Simulation summary

Compound & Symmetry & System & Functional & Result & measured \\
\hline
BePdSe2 & P4_2/mmc & - & r²SCAN & bulk elastic modulus 85 GPa & - \\
Cd3Zn5Br16 & P2/m & (001)-oriented surface & r2SCAN+rVV10 & γ_surf 0.11 J m-2 & - \\
CaLuB3O7 & Cmm2 & - & r²SCAN & formation energy -3.08 eV atom⁻¹ & - \\
C12H13BNF & P1 & - & r2SCAN+D4 & formation energy -0.04 eV atom⁻¹ & - \\
wolframite-type zinc molybdate & - & - & r2SCANh & εs 19.2 & ZnMoO4 (P-1): static permittivity = 8.67 (ceramic, microwave frequency) \\
BaPrCuS3 & Cmcm & (131)-oriented surface & r2SCAN+rVV10 & γ_surf 0.79 J m-2 & - \\
Li6WNiAs4 & I222 & - & r2SCAN+rVV10 & formation energy -0.57 eV atom⁻¹ & - \\
Li2AlNb2VO10 & I4/m & - & r²SCAN & mean atomic volume 11.7 A^3/atom & - \\
Hf2ZrO3 & P-62m & temperature: 300 & HSE & maximum directional lattice thermal conductivity κ_lat at T = 300 K (BTE with HSE06 force constants) 30.84 W/(m K); average lattice thermal conductivity without isotope scattering at 300 K from the Boltzmann transport equation using HSE06 31.24 W/(m K); Γ_4ph/Γ_total of heat-carrying modes (300 K, BTE, HSE06) 3.1 %; mean free path above which phonons carry half of the heat at 300 K (Boltzmann transport, HSE06) 86.4 nm; κ_lat (a axis, 300 K, HSE06 BTE) 29.05 W/(m K); BTE-calculated LTC along the b axis at 300 K using HSE06 29.05 W/(m K) & - \\
CsTlBa2V2O8 & P3 & - & r²SCAN & formation energy -2.65 eV atom⁻¹ & - \\
DyTa3S6 & P6_322 & temperature: 300 & r²SCAN & phonon thermal conductivity along the c axis at 300 K from r2SCAN Boltzmann transport calculations 5.38 W/(m K) & - \\
Tl3PbNbO5 & Cm & - & HSE & formation energy -1.44 eV atom⁻¹ & - \\
tantalum dioxide (TaO2) & C2/m & - & r2SCAN+rVV10 & rigidity modulus 118 GPa; E 306 GPa & - \\
potassium indium tungstate (KInW2O8) & P-3m1 & - & r2SCAN, of the electrons alone, at long wavelengths & birefringence Δn 0.035; index of refraction (n) 1.679 & - \\
BiScO4 & Cmmm & - & DD-r2SCANH with spin-orbit coupling & calculated electronic band gap 2.26 eV & - \\
ScTiH4 & P4/mmm & (101)-oriented surface & r²SCAN & γ_surf 1.15 J m-2 & - \\